DFT results

Formula  System  Method  Remark  Segregation energy from the film's middle (negative if favorable) [eV per Gd]
T-phase (P42/nmc) HfO$_{2}$ (101) film with 6 layers of metal ions and vacuum on both sides  indexed on a 3.6 × 3.6 × 5.2 Å cell, with 2 H2O taken up on each face, doped with 2 Gd for Hf and 1 O vacancy per 45 Å² cell, dopants in the second cation layer at the face with the lower vacuum level before doping  LDA on r²SCAN+rVV10 geometries  the same calculation in r2SCAN+rVV10 missed its lab check; the doped film is only metastable with the dopants in the middle  0.068